Relaxed structures from a DFT study of these cases:
- a 2-atom Pd cluster on bare cubic TaN(100), distorted
- a single Pd adatom on bare cubic TaN(100), distorted
- a 3-atom Pd cluster on bare cubic TaN(100), distorted
- a 4-atom Pd cluster on bare cubic TaN(100), distorted
- a 5-atom Pd cluster on bare cubic TaN(100), distorted
- a 6-atom Pd cluster on bare cubic TaN(100), distorted

They can include metastable forms and reference structures, such as a clean host or a free molecule. Learned potentials proposed many of the starting structures, and made any amorphous part.

A slab (N48Pd3Ta48), relaxed in PBEsol with the first 32 atoms held:
99
Lattice="12.4087 0 0 0 12.4087 0 0 0 23.4" pbc="T T F"
N 0 0 2
N 3.102 0 2
N 6.204 0 2
N 9.307 0 2
Ta 1.551 1.551 2
Ta 4.653 1.551 2
Ta 7.755 1.551 2
Ta 10.858 1.551 2
N 0 3.102 2
N 3.102 3.102 2
N 6.204 3.102 2
N 9.307 3.102 2
Ta 1.551 4.653 2
Ta 4.653 4.653 2
Ta 7.755 4.653 2
Ta 10.858 4.653 2
N 0 6.204 2
N 3.102 6.204 2
N 6.204 6.204 2
N 9.307 6.204 2
Ta 1.551 7.755 2
Ta 4.653 7.755 2
Ta 7.755 7.755 2
Ta 10.858 7.755 2
N 0 9.306 2
N 3.102 9.306 2
N 6.204 9.306 2
N 9.307 9.306 2
Ta 1.551 10.858 2
Ta 4.653 10.858 2
Ta 7.755 10.858 2
Ta 10.858 10.858 2
Ta 2.943 0.008 4.122
N 10.856 1.369 4.107
N 1.57 1.711 4.143
N 7.775 1.726 4.104
Ta 3.29 3.101 4.061
Ta 9.48 3.102 4.133
N 1.564 4.489 4.124
N 7.788 4.481 4.11
N 4.643 4.818 4.132
N 10.862 4.825 4.112
Ta 2.952 6.196 4.149
Ta 9.16 6.211 4.139
N 4.656 7.576 4.12
N 10.857 7.588 4.116
N 1.561 7.927 4.115
N 7.759 7.92 4.121
Ta 3.261 9.297 4.131
Ta 9.461 9.305 4.131
N 1.578 10.684 4.125
N 7.759 10.689 4.117
N 4.646 11.026 4.127
N 10.843 11.031 4.111
Ta 9.153 12.406 4.141
Ta 0.132 0 4.221
Ta 6.314 0.021 4.226
N 4.649 1.391 4.151
Ta 6.09 3.114 4.209
Ta 12.31 3.096 4.193
Ta 0.13 6.194 4.225
Ta 6.314 6.18 4.227
Ta 6.086 9.306 4.213
Ta 12.295 9.314 4.202
N 3.082 3.122 6.12
Ta 7.715 1.487 6.2
Ta 10.905 1.55 6.198
Ta 7.713 4.697 6.206
Ta 10.923 4.653 6.204
Ta 1.478 7.711 6.205
Ta 7.696 7.725 6.208
Ta 4.738 7.792 6.209
Ta 10.931 7.76 6.203
Ta 4.744 10.782 6.222
Ta 10.915 10.838 6.198
Ta 1.452 10.902 6.23
Ta 7.688 10.871 6.206
Ta 1.43 1.553 6.332
Ta 4.736 4.599 6.324
Ta 1.504 4.702 6.285
N 3.109 12.299 6.304
Ta 4.743 1.669 6.359
N 9.334 3.105 6.384
N 3.107 6.205 6.396
N 9.307 6.211 6.424
N 3.113 9.293 6.384
N 9.322 9.298 6.399
N 9.296 12.389 6.429
N 6.336 3.104 6.543
N 12.362 3.113 6.569
N 6.186 6.202 6.614
N 12.376 6.213 6.635
N 0.011 9.296 6.591
N 6.263 9.285 6.627
N 6.172 12.407 6.575
N 12.348 12.396 6.609
Pd 3.069 0.754 8.25
Pd 1.678 3.119 8.471
Pd 4.319 3.174 8.566

A slab (N48Pd3Ta48), relaxed in PBEsol with the first 32 atoms held:
99
Lattice="12.4087 0 0 0 12.4087 0 0 0 23.4" pbc="T T F"
N 0 0 2
N 3.102 0 2
N 6.204 0 2
N 9.307 0 2
Ta 1.551 1.551 2
Ta 4.653 1.551 2
Ta 7.755 1.551 2
Ta 10.858 1.551 2
N 0 3.102 2
N 3.102 3.102 2
N 6.204 3.102 2
N 9.307 3.102 2
Ta 1.551 4.653 2
Ta 4.653 4.653 2
Ta 7.755 4.653 2
Ta 10.858 4.653 2
N 0 6.204 2
N 3.102 6.204 2
N 6.204 6.204 2
N 9.307 6.204 2
Ta 1.551 7.755 2
Ta 4.653 7.755 2
Ta 7.755 7.755 2
Ta 10.858 7.755 2
N 0 9.306 2
N 3.102 9.306 2
N 6.204 9.306 2
N 9.307 9.306 2
Ta 1.551 10.858 2
Ta 4.653 10.858 2
Ta 7.755 10.858 2
Ta 10.858 10.858 2
Ta 0.18 0 4.131
Ta 6.384 0 4.067
Ta 9.178 0 4.134
N 4.661 1.387 4.128
N 10.883 1.376 4.105
N 1.561 1.724 4.113
Ta 6.067 3.087 4.14
N 1.548 4.483 4.115
N 7.762 4.479 4.115
N 4.687 4.821 4.117
N 10.872 4.815 4.127
Ta 0.159 6.204 4.124
Ta 6.373 6.204 4.123
N 4.687 7.588 4.117
N 10.872 7.593 4.127
N 1.547 7.925 4.115
N 7.761 7.929 4.115
Ta 6.067 9.322 4.14
N 1.561 10.684 4.113
N 4.661 11.021 4.127
N 10.882 11.032 4.104
Ta 3.009 0 4.211
N 7.764 1.706 4.151
Ta 3.24 3.097 4.234
Ta 9.421 3.076 4.243
Ta 12.269 3.096 4.156
Ta 2.99 6.204 4.181
Ta 9.196 6.204 4.205
Ta 3.24 9.311 4.233
Ta 9.421 9.332 4.243
Ta 12.269 9.312 4.156
N 7.764 10.702 4.151
N 6.175 0 6.123
Ta 1.613 1.561 6.202
Ta 10.817 1.648 6.213
Ta 1.623 4.64 6.199
Ta 4.577 4.593 6.215
Ta 10.799 4.617 6.216
Ta 7.849 4.699 6.207
Ta 7.849 7.71 6.206
Ta 1.623 7.768 6.199
Ta 4.577 7.815 6.214
Ta 10.8 7.791 6.215
Ta 1.613 10.847 6.202
Ta 10.818 10.76 6.213
Ta 4.59 1.607 6.311
Ta 4.59 10.802 6.311
N 0.029 0 6.366
N 9.416 0 6.373
Ta 7.728 1.589 6.358
N 6.212 3.183 6.385
N 0.029 6.204 6.378
N 6.226 6.204 6.368
N 6.212 9.225 6.385
Ta 7.728 10.819 6.358
N 3.116 0 6.536
N 0.01 3.121 6.459
N 0.011 9.287 6.46
N 9.279 3.116 6.616
N 3.126 6.204 6.551
N 9.367 6.204 6.614
N 9.28 9.293 6.616
N 3.067 3.108 6.664
N 3.067 9.3 6.664
Pd 8.521 0 8.333
Pd 6.146 1.328 8.496
Pd 6.147 11.079 8.496

A slab (N48Pd3Ta48, net moment 0.2 μB), relaxed in r2SCAN+rVV10 with the first 32 atoms held:
99
Lattice="12.4087 0 0 0 12.4087 0 0 0 23.4" pbc="T T F"
N 0 0 2
N 3.102 0 2
N 6.204 0 2
N 9.307 0 2
Ta 1.551 1.551 2
Ta 4.653 1.551 2
Ta 7.755 1.551 2
Ta 10.858 1.551 2
N 0 3.102 2
N 3.102 3.102 2
N 6.204 3.102 2
N 9.307 3.102 2
Ta 1.551 4.653 2
Ta 4.653 4.653 2
Ta 7.755 4.653 2
Ta 10.858 4.653 2
N 0 6.204 2
N 3.102 6.204 2
N 6.204 6.204 2
N 9.307 6.204 2
Ta 1.551 7.755 2
Ta 4.653 7.755 2
Ta 7.755 7.755 2
Ta 10.858 7.755 2
N 0 9.306 2
N 3.102 9.306 2
N 6.204 9.306 2
N 9.307 9.306 2
Ta 1.551 10.858 2
Ta 4.653 10.858 2
Ta 7.755 10.858 2
Ta 10.858 10.858 2
N 1.603 1.712 4.13
N 7.796 1.728 4.118
Ta 3.344 3.107 4.055
Ta 9.497 3.112 4.106
N 1.607 4.479 4.093
N 7.816 4.512 4.147
N 4.636 4.843 4.131
N 10.857 4.842 4.144
Ta 9.186 6.258 4.121
N 4.644 7.557 4.123
N 1.605 7.942 4.102
N 7.724 7.926 4.134
Ta 3.309 9.305 4.134
Ta 9.444 9.27 4.126
N 1.608 10.669 4.125
N 10.835 11.001 4.129
N 4.652 11.06 4.123
Ta 9.157 12.387 4.116
N 4.653 1.375 4.159
N 10.845 1.366 4.16
Ta 6.093 3.127 4.241
Ta 12.358 3.098 4.231
Ta 0.16 6.205 4.2
Ta 2.9 6.209 4.167
N 10.889 7.593 4.163
Ta 6.055 9.309 4.226
Ta 12.34 9.301 4.243
N 7.757 10.673 4.157
Ta 0.152 12.394 4.175
Ta 2.9 12.404 4.158
Ta 6.325 0.018 4.275
Ta 6.31 6.181 4.28
N 3.103 3.117 6.118
Ta 7.697 1.442 6.215
Ta 7.686 4.741 6.239
Ta 7.66 7.683 6.225
Ta 1.435 7.816 6.226
Ta 4.747 7.769 6.224
Ta 10.977 10.736 6.228
Ta 1.429 10.762 6.24
Ta 4.738 10.807 6.231
Ta 7.662 10.908 6.23
Ta 1.408 1.69 6.346
Ta 10.995 1.662 6.252
Ta 10.998 4.542 6.255
Ta 1.452 4.562 6.294
Ta 4.75 4.596 6.34
N 3.088 6.187 6.328
Ta 10.971 7.847 6.253
N 3.078 12.274 6.28
Ta 4.776 1.675 6.379
N 9.346 3.103 6.353
N 9.318 6.204 6.367
N 3.133 9.284 6.417
N 9.305 9.301 6.38
N 9.312 12.394 6.361
N 12.38 12.396 6.51
N 6.372 3.1 6.594
N 12.377 6.209 6.559
N 6.141 0.001 6.663
N 6.152 6.201 6.728
N 6.265 9.291 6.653
N 0.004 9.284 6.91
N 12.356 3.133 7.057
Pd 3.099 0.768 8.236
Pd 1.67 3.134 8.564
Pd 4.339 3.196 8.625

A slab (N48Pd3Ta48), relaxed in RPBE with the first 32 atoms held:
99
Lattice="12.4087 0 0 0 12.4087 0 0 0 23.4" pbc="T T F"
N 0 0 2
N 3.102 0 2
N 6.204 0 2
N 9.307 0 2
Ta 1.551 1.551 2
Ta 4.653 1.551 2
Ta 7.755 1.551 2
Ta 10.858 1.551 2
N 0 3.102 2
N 3.102 3.102 2
N 6.204 3.102 2
N 9.307 3.102 2
Ta 1.551 4.653 2
Ta 4.653 4.653 2
Ta 7.755 4.653 2
Ta 10.858 4.653 2
N 0 6.204 2
N 3.102 6.204 2
N 6.204 6.204 2
N 9.307 6.204 2
Ta 1.551 7.755 2
Ta 4.653 7.755 2
Ta 7.755 7.755 2
Ta 10.858 7.755 2
N 0 9.306 2
N 3.102 9.306 2
N 6.204 9.306 2
N 9.307 9.306 2
Ta 1.551 10.858 2
Ta 4.653 10.858 2
Ta 7.755 10.858 2
Ta 10.858 10.858 2
Ta 3.297 3.098 4.104
N 4.65 1.392 4.213
N 10.848 1.379 4.183
N 1.587 1.696 4.177
N 7.784 1.704 4.16
Ta 9.467 3.101 4.163
N 1.589 4.489 4.152
N 7.8 4.51 4.165
N 4.64 4.814 4.17
N 10.851 4.816 4.19
Ta 2.934 6.197 4.209
Ta 9.188 6.239 4.171
N 4.647 7.573 4.171
N 10.874 7.609 4.181
N 1.581 7.914 4.15
N 7.732 7.906 4.181
Ta 3.266 9.302 4.193
Ta 9.421 9.292 4.182
N 1.584 10.693 4.163
N 7.742 10.696 4.177
N 4.652 11.031 4.188
N 10.848 10.995 4.172
Ta 0.124 12.404 4.248
Ta 2.938 12.403 4.174
Ta 9.174 12.383 4.17
Ta 6.301 0.019 4.321
Ta 6.103 3.115 4.289
Ta 12.364 3.095 4.276
Ta 0.13 6.192 4.26
Ta 6.298 6.178 4.312
Ta 6.079 9.307 4.283
Ta 12.338 9.306 4.282
N 3.111 3.109 6.214
Ta 7.707 1.464 6.304
Ta 10.98 1.647 6.331
Ta 10.974 4.56 6.337
Ta 7.693 4.727 6.311
Ta 7.667 7.727 6.322
Ta 1.454 7.817 6.314
Ta 4.732 7.78 6.32
Ta 10.959 7.837 6.33
Ta 1.446 10.775 6.331
Ta 4.725 10.805 6.348
Ta 10.955 10.758 6.319
Ta 7.674 10.874 6.315
Ta 1.458 4.572 6.398
Ta 4.737 4.606 6.445
N 3.085 6.19 6.431
N 3.071 12.331 6.367
Ta 1.448 1.639 6.454
Ta 4.741 1.649 6.501
N 9.326 3.101 6.459
N 9.318 6.207 6.46
N 3.123 9.292 6.548
N 9.3 9.298 6.511
N 9.322 12.397 6.459
N 12.384 12.391 6.642
N 6.344 3.099 6.682
N 12.386 6.212 6.675
N 6.174 6.21 6.822
N 6.242 9.297 6.829
N 6.174 12.398 6.769
N 12.405 9.289 7.009
N 12.345 3.121 7.132
Pd 3.135 0.76 8.475
Pd 1.617 3.135 8.722
Pd 4.345 3.253 8.811

A slab (N48Pd4Ta48), relaxed in PBEsol with the first 32 atoms held:
100
Lattice="12.4087 0 0 0 12.4087 0 0 0 23.4" pbc="T T F"
N 0 0 2
N 3.102 0 2
N 6.204 0 2
N 9.307 0 2
Ta 1.551 1.551 2
Ta 4.653 1.551 2
Ta 7.755 1.551 2
Ta 10.858 1.551 2
N 0 3.102 2
N 3.102 3.102 2
N 6.204 3.102 2
N 9.307 3.102 2
Ta 1.551 4.653 2
Ta 4.653 4.653 2
Ta 7.755 4.653 2
Ta 10.858 4.653 2
N 0 6.204 2
N 3.102 6.204 2
N 6.204 6.204 2
N 9.307 6.204 2
Ta 1.551 7.755 2
Ta 4.653 7.755 2
Ta 7.755 7.755 2
Ta 10.858 7.755 2
N 0 9.306 2
N 3.102 9.306 2
N 6.204 9.306 2
N 9.307 9.306 2
Ta 1.551 10.858 2
Ta 4.653 10.858 2
Ta 7.755 10.858 2
Ta 10.858 10.858 2
Ta 0.19 0 4.07
Ta 6.362 0 4.149
N 4.671 1.382 4.103
N 10.873 1.389 4.146
N 7.758 1.726 4.108
Ta 6.057 3.111 4.148
Ta 12.243 3.096 4.129
N 1.544 4.481 4.121
N 7.75 4.489 4.114
N 4.645 4.812 4.117
N 10.874 4.823 4.111
Ta 0.156 6.204 4.144
Ta 6.337 6.204 4.145
N 4.645 7.596 4.117
N 10.874 7.585 4.111
N 1.543 7.928 4.121
N 7.75 7.92 4.114
Ta 6.057 9.297 4.148
Ta 12.243 9.312 4.129
N 7.758 10.682 4.108
N 4.671 11.027 4.103
N 10.873 11.019 4.146
Ta 2.979 0 4.176
Ta 9.212 0 4.196
N 1.538 1.714 4.153
Ta 3.208 3.081 4.217
Ta 9.447 3.099 4.2
Ta 2.974 6.204 4.207
Ta 9.195 6.204 4.203
Ta 3.208 9.327 4.217
Ta 9.447 9.309 4.2
N 1.538 10.694 4.152
N 12.392 0 6.124
Ta 7.787 1.531 6.199
Ta 4.623 1.597 6.201
Ta 4.608 4.641 6.209
Ta 1.637 4.721 6.221
Ta 7.801 4.694 6.208
Ta 10.767 4.663 6.215
Ta 1.637 7.688 6.221
Ta 7.802 7.714 6.208
Ta 10.767 7.745 6.215
Ta 4.608 7.768 6.209
Ta 4.623 10.812 6.2
Ta 7.787 10.877 6.199
Ta 10.756 1.53 6.346
N 12.403 3.209 6.311
N 12.403 9.2 6.311
Ta 10.756 10.879 6.346
N 6.21 0 6.426
Ta 1.636 1.468 6.358
N 6.206 3.112 6.433
N 0.006 6.204 6.414
N 6.205 6.204 6.446
N 6.206 9.296 6.433
Ta 1.636 10.941 6.357
N 3.212 0 6.519
N 9.248 0 6.568
N 3.09 3.108 6.565
N 9.26 3.115 6.557
N 3.169 6.204 6.633
N 9.285 6.204 6.648
N 3.09 9.3 6.564
N 9.26 9.293 6.557
Pd 12.404 2.343 8.27
Pd 12.404 10.065 8.27
Pd 1.323 0 8.637
Pd 11.06 0 8.584

A slab (N48Pd4Ta48), relaxed in PBEsol with the first 32 atoms held:
100
Lattice="12.4087 0 0 0 12.4087 0 0 0 23.4" pbc="T T F"
N 0 0 2
N 3.102 0 2
N 6.204 0 2
N 9.307 0 2
Ta 1.551 1.551 2
Ta 4.653 1.551 2
Ta 7.755 1.551 2
Ta 10.858 1.551 2
N 0 3.102 2
N 3.102 3.102 2
N 6.204 3.102 2
N 9.307 3.102 2
Ta 1.551 4.653 2
Ta 4.653 4.653 2
Ta 7.755 4.653 2
Ta 10.858 4.653 2
N 0 6.204 2
N 3.102 6.204 2
N 6.204 6.204 2
N 9.307 6.204 2
Ta 1.551 7.755 2
Ta 4.653 7.755 2
Ta 7.755 7.755 2
Ta 10.858 7.755 2
N 0 9.306 2
N 3.102 9.306 2
N 6.204 9.306 2
N 9.307 9.306 2
Ta 1.551 10.858 2
Ta 4.653 10.858 2
Ta 7.755 10.858 2
Ta 10.858 10.858 2
N 10.878 1.388 4.117
N 1.549 1.715 4.127
N 7.75 1.726 4.119
Ta 3.27 3.102 4.07
Ta 6.05 3.102 4.119
Ta 12.263 3.102 4.138
N 1.55 4.489 4.126
N 7.751 4.478 4.119
N 10.877 4.816 4.117
N 4.666 7.586 4.104
N 10.863 7.582 4.11
N 1.533 7.932 4.113
N 7.738 7.912 4.121
Ta 6.062 9.307 4.138
Ta 12.233 9.307 4.133
N 1.534 10.681 4.113
N 7.738 10.701 4.121
N 4.666 11.027 4.104
N 10.862 11.031 4.11
Ta 0.155 0.004 4.178
Ta 2.98 0.007 4.198
Ta 6.331 0.018 4.174
Ta 9.191 0.008 4.2
N 4.654 1.397 4.16
Ta 9.438 3.102 4.171
N 4.654 4.808 4.16
Ta 0.155 6.199 4.178
Ta 2.98 6.197 4.199
Ta 6.331 6.186 4.175
Ta 9.191 6.196 4.2
Ta 3.222 9.306 4.183
Ta 9.422 9.306 4.163
N 3.083 3.102 6.14
Ta 7.829 1.47 6.221
Ta 10.766 1.499 6.219
Ta 7.829 4.734 6.221
Ta 10.766 4.706 6.219
Ta 1.587 7.722 6.207
Ta 7.811 7.695 6.217
Ta 10.793 7.727 6.201
Ta 4.605 7.787 6.199
Ta 4.605 10.825 6.198
Ta 1.587 10.891 6.207
Ta 7.811 10.918 6.217
Ta 10.793 10.886 6.201
Ta 1.612 1.46 6.333
N 6.304 3.102 6.282
N 12.278 3.102 6.336
Ta 1.612 4.744 6.334
Ta 4.56 1.48 6.37
Ta 4.56 4.723 6.37
N 6.208 9.306 6.408
N 12.387 9.306 6.389
N 9.289 3.102 6.508
N 6.199 6.219 6.465
N 12.396 6.225 6.471
N 9.287 9.307 6.518
N 6.199 12.394 6.465
N 12.396 12.388 6.471
N 3.113 6.279 6.585
N 3.07 9.306 6.553
N 3.113 12.334 6.585
N 9.318 6.24 6.707
N 9.317 12.373 6.706
Pd 0.783 3.102 8.275
Pd 5.48 3.101 8.259
Pd 3.129 1.766 8.627
Pd 3.129 4.437 8.626

A slab (N48Pd4Ta48), relaxed in PBEsol with the first 32 atoms held:
100
Lattice="12.4087 0 0 0 12.4087 0 0 0 23.4" pbc="T T F"
N 0 0 2
N 3.102 0 2
N 6.204 0 2
N 9.307 0 2
Ta 1.551 1.551 2
Ta 4.653 1.551 2
Ta 7.755 1.551 2
Ta 10.858 1.551 2
N 0 3.102 2
N 3.102 3.102 2
N 6.204 3.102 2
N 9.307 3.102 2
Ta 1.551 4.653 2
Ta 4.653 4.653 2
Ta 7.755 4.653 2
Ta 10.858 4.653 2
N 0 6.204 2
N 3.102 6.204 2
N 6.204 6.204 2
N 9.307 6.204 2
Ta 1.551 7.755 2
Ta 4.653 7.755 2
Ta 7.755 7.755 2
Ta 10.858 7.755 2
N 0 9.306 2
N 3.102 9.306 2
N 6.204 9.306 2
N 9.307 9.306 2
Ta 1.551 10.858 2
Ta 4.653 10.858 2
Ta 7.755 10.858 2
Ta 10.858 10.858 2
Ta 9.155 0.004 4.143
N 4.647 1.376 4.124
N 10.849 1.382 4.114
N 1.571 1.725 4.119
N 7.751 1.714 4.119
Ta 3.263 3.102 4.132
Ta 9.45 3.102 4.132
N 1.571 4.48 4.119
N 7.752 4.491 4.119
N 4.647 4.829 4.124
N 10.849 4.823 4.114
Ta 2.937 6.212 4.117
Ta 9.155 6.201 4.143
N 10.86 7.576 4.106
N 1.563 7.917 4.146
N 7.776 7.931 4.1
Ta 3.289 9.307 4.068
Ta 9.476 9.307 4.134
N 1.563 10.696 4.146
N 7.775 10.683 4.1
N 10.86 11.037 4.106
Ta 2.937 12.401 4.118
Ta 6.08 3.102 4.216
Ta 12.296 3.102 4.209
Ta 0.137 6.208 4.223
Ta 6.309 6.231 4.229
N 4.64 7.593 4.153
Ta 6.081 9.306 4.18
Ta 12.312 9.307 4.19
N 4.64 11.021 4.153
Ta 0.137 12.405 4.224
Ta 6.309 12.383 4.229
N 3.08 9.306 6.118
Ta 1.458 1.522 6.221
Ta 7.7 1.533 6.209
Ta 4.749 1.618 6.221
Ta 10.913 1.574 6.204
Ta 4.749 4.587 6.221
Ta 10.913 4.63 6.204
Ta 1.458 4.682 6.221
Ta 7.7 4.671 6.209
Ta 7.716 7.703 6.198
Ta 10.898 7.759 6.197
Ta 7.716 10.91 6.198
Ta 10.898 10.854 6.197
N 3.107 0.104 6.309
N 3.107 6.101 6.309
Ta 1.447 7.756 6.345
Ta 1.447 10.857 6.345
N 9.302 0.01 6.433
N 3.111 3.102 6.387
N 9.316 3.102 6.416
N 9.302 6.194 6.434
Ta 4.735 7.834 6.355
N 9.322 9.306 6.395
Ta 4.735 10.78 6.355
N 6.319 9.307 6.517
N 12.359 9.306 6.546
N 6.188 0.004 6.582
N 12.352 0.012 6.597
N 6.278 3.102 6.638
N 12.404 3.102 6.612
N 6.188 6.2 6.582
N 12.351 6.192 6.597
Pd 3.093 6.961 8.274
Pd 3.09 11.65 8.273
Pd 1.751 9.304 8.568
Pd 4.429 9.306 8.623

A slab (N48Pd4Ta48), relaxed in PBEsol with the first 32 atoms held:
100
Lattice="12.4087 0 0 0 12.4087 0 0 0 23.4" pbc="T T F"
N 0 0 2
N 3.102 0 2
N 6.204 0 2
N 9.307 0 2
Ta 1.551 1.551 2
Ta 4.653 1.551 2
Ta 7.755 1.551 2
Ta 10.858 1.551 2
N 0 3.102 2
N 3.102 3.102 2
N 6.204 3.102 2
N 9.307 3.102 2
Ta 1.551 4.653 2
Ta 4.653 4.653 2
Ta 7.755 4.653 2
Ta 10.858 4.653 2
N 0 6.204 2
N 3.102 6.204 2
N 6.204 6.204 2
N 9.307 6.204 2
Ta 1.551 7.755 2
Ta 4.653 7.755 2
Ta 7.755 7.755 2
Ta 10.858 7.755 2
N 0 9.306 2
N 3.102 9.306 2
N 6.204 9.306 2
N 9.307 9.306 2
Ta 1.551 10.858 2
Ta 4.653 10.858 2
Ta 7.755 10.858 2
Ta 10.858 10.858 2
Ta 9.161 0.004 4.131
N 4.63 1.382 4.119
N 10.857 1.381 4.121
N 1.556 1.719 4.115
N 7.752 1.723 4.115
Ta 9.452 3.104 4.135
N 1.546 4.481 4.105
N 4.632 4.834 4.105
N 10.848 4.814 4.149
Ta 0.126 6.204 4.146
Ta 2.924 6.201 4.136
Ta 9.132 6.198 4.079
N 4.632 7.573 4.107
N 10.845 7.59 4.132
N 1.552 7.93 4.098
Ta 3.254 9.303 4.149
Ta 9.458 9.304 4.09
N 1.558 10.677 4.115
N 7.761 10.693 4.132
N 4.64 11.022 4.117
N 10.841 11.024 4.145
Ta 2.932 12.405 4.123
Ta 3.249 3.106 4.151
Ta 6.081 3.112 4.201
Ta 12.285 3.11 4.231
N 7.764 4.489 4.16
Ta 6.329 6.2 4.218
N 7.772 7.913 4.178
Ta 6.089 9.29 4.213
Ta 12.276 9.304 4.236
Ta 0.118 12.399 4.203
Ta 6.312 12.406 4.21
Ta 7.678 1.506 6.197
Ta 1.483 1.561 6.204
Ta 4.716 1.573 6.208
Ta 10.935 1.604 6.21
Ta 1.501 4.587 6.21
Ta 4.684 4.623 6.194
N 9.345 6.171 6.18
Ta 1.504 7.785 6.208
Ta 4.705 7.792 6.195
Ta 4.725 10.843 6.208
Ta 1.515 10.867 6.199
Ta 7.67 10.945 6.221
Ta 10.925 4.546 6.28
Ta 7.619 4.69 6.293
Ta 7.616 7.7 6.313
Ta 10.976 7.854 6.3
N 9.267 9.385 6.255
Ta 10.964 10.795 6.264
N 3.092 0.007 6.394
N 9.303 0.01 6.376
N 9.293 3.085 6.378
N 0.069 6.18 6.425
N 3.071 6.199 6.374
N 3.134 9.324 6.441
N 3.121 3.078 6.454
N 6.145 0.022 6.636
N 6.217 3.1 6.599
N 6.086 6.195 6.582
N 6.229 9.321 6.577
N 0.098 9.351 6.615
N 12.401 12.407 6.569
N 0.041 3.067 6.675
Pd 9.016 6.136 8.18
Pd 9.497 8.848 8.24
Pd 11.733 6.407 8.364
Pd 10.148 7.314 10.175

A slab (N48Pd4Ta48, net moment 0.3 μB), relaxed in r2SCAN+rVV10 with the first 32 atoms held:
100
Lattice="12.4087 0 0 0 12.4087 0 0 0 23.4" pbc="T T F"
N 0 0 2
N 3.102 0 2
N 6.204 0 2
N 9.307 0 2
Ta 1.551 1.551 2
Ta 4.653 1.551 2
Ta 7.755 1.551 2
Ta 10.858 1.551 2
N 0 3.102 2
N 3.102 3.102 2
N 6.204 3.102 2
N 9.307 3.102 2
Ta 1.551 4.653 2
Ta 4.653 4.653 2
Ta 7.755 4.653 2
Ta 10.858 4.653 2
N 0 6.204 2
N 3.102 6.204 2
N 6.204 6.204 2
N 9.307 6.204 2
Ta 1.551 7.755 2
Ta 4.653 7.755 2
Ta 7.755 7.755 2
Ta 10.858 7.755 2
N 0 9.306 2
N 3.102 9.306 2
N 6.204 9.306 2
N 9.307 9.306 2
Ta 1.551 10.858 2
Ta 4.653 10.858 2
Ta 7.755 10.858 2
Ta 10.858 10.858 2
Ta 2.898 0.006 4.143
Ta 9.166 0.036 4.119
N 4.647 1.36 4.131
N 1.601 1.74 4.11
N 7.739 1.729 4.133
Ta 3.304 3.108 4.135
Ta 9.441 3.108 4.125
N 1.597 4.474 4.111
N 10.862 4.814 4.133
N 4.646 4.856 4.119
Ta 2.896 6.21 4.143
Ta 9.167 6.173 4.121
N 1.601 7.931 4.127
N 7.803 7.922 4.108
Ta 3.342 9.315 4.067
Ta 9.501 9.311 4.103
N 1.597 10.693 4.12
N 7.806 10.698 4.131
N 10.852 11.047 4.142
Ta 0.154 0.006 4.188
N 10.855 1.399 4.151
Ta 6.056 3.108 4.245
Ta 12.334 3.101 4.241
N 7.74 4.484 4.165
Ta 0.155 6.21 4.184
N 4.638 7.578 4.163
N 10.848 7.573 4.157
Ta 6.08 9.313 4.185
Ta 12.361 9.306 4.233
N 4.637 11.046 4.174
Ta 6.314 6.229 4.279
Ta 6.312 12.386 4.28
N 3.109 9.307 6.12
Ta 7.66 1.49 6.223
Ta 1.422 1.639 6.236
Ta 4.732 1.591 6.24
Ta 10.966 1.657 6.246
Ta 10.97 4.542 6.238
Ta 1.424 4.562 6.237
Ta 4.733 4.609 6.233
Ta 7.662 4.698 6.241
Ta 7.681 7.645 6.211
Ta 7.684 10.955 6.222
N 3.075 0.109 6.281
N 3.08 6.095 6.277
Ta 1.427 7.872 6.348
Ta 10.991 7.864 6.255
N 9.339 9.307 6.346
Ta 1.431 10.749 6.345
Ta 10.993 10.743 6.252
N 9.308 0.002 6.364
N 3.125 3.101 6.426
N 9.301 3.102 6.388
N 9.307 6.198 6.364
Ta 4.752 7.816 6.378
Ta 4.752 10.787 6.389
N 12.372 0.011 6.526
N 12.375 6.193 6.522
N 6.332 9.303 6.535
N 6.151 0.008 6.685
N 6.269 3.097 6.669
N 6.154 6.19 6.69
N 12.393 3.102 6.931
N 12.356 9.31 7.05
Pd 3.11 6.957 8.277
Pd 3.119 11.655 8.283
Pd 1.68 9.312 8.606
Pd 4.386 9.303 8.694
